First-principles data

## Co$_{3}$Ag$_{2}$Al in C2/m, No. 12, (100) surface, 12.2 Å slab
r²SCAN results
work function: 4.0 eV